Calculated properties

- Zn2Pd3Sr (P6/mmm): r2SCAN formation energy -0.68 eV per atom
- Bi3B7O12 (P-1): r2SCAN formation energy -2.12 eV per atom
- Sc3NbPt12 (P4/mmm): r2SCAN formation energy -1.03 eV per atom
- AuPdSr (Imma): r2SCAN formation energy -0.71 eV per atom
- ZnAu6Pd (I4/mmm): r2SCAN formation energy -0.13 eV per atom
- Zn3PtBa3 (C2/m): r2SCAN formation energy -0.41 eV per atom
- NaRbSO4 (P31c): r2SCAN formation energy -1.98 eV per atom
- Co9YSi2 (I41/amd): r2SCAN formation energy -0.22 eV per atom
- CuPtRhHf (Pmmm): r2SCAN formation energy -0.85 eV per atom
- Al8ZrLa3 (R3m): r2SCAN formation energy -0.49 eV per atom
- Ga2Ni6Tb3 (Im-3m): r2SCAN formation energy -0.54 eV per atom
- RuPaP (P-6m2): r2SCAN formation energy -1.09 eV per atom
- In12Ir6Ba (R-3m): r2SCAN formation energy -0.30 eV per atom
- PtW (Pmma): r2SCAN formation energy -0.24 eV per atom
- Pt3Ni2 (R-3m): r2SCAN formation energy -0.13 eV per atom
- C30H22F10N2O4 (P-1): r2SCAN+rVV10 formation energy -0.44 eV per atom